Simulation summary

r2SCAN gives Sr2IrAl3 (space group P63/mmc, no. 194) a resistivity times mean free path along worst axis of 30.2 ×10⁻¹⁶ Ω m².
r2SCAN predicts that Li2AgAl (space group F-43m, no. 216) (remark: metallic, and in good metals electrons carry most of the heat) has an electronic thermal conductivity by Wiedemann Franz at 300 K of 110 W/(m K), a bulk over shear modulus of 1.78, a longitudinal sound speed of 4.85 km/s, a transverse sound speed of 2.75 km/s, a mean sound speed of 3.06 km/s, a Debye temperature of 366 K and a minimum lattice thermal conductivity of 0.93 W/(m K).
r2SCAN predicts that Ti4VBi2 (space group I4/mcm, no. 140) has a resistivity times mean free path along worst axis of 56.6 ×10⁻¹⁶ Ω m².
r²SCAN+U gives KMnPO3F3 (space group P21/c, no. 14) an energy above hull of 0.0 meV/atom and a density of 3.20 g/cm³.